Simulation summary

| Compound | Space group | Functional | Incompressibility [GPa] |
|---|---|---|---|
| Mg7NbO6(O2)5 | R3 | DFT (r2SCAN) | 131 |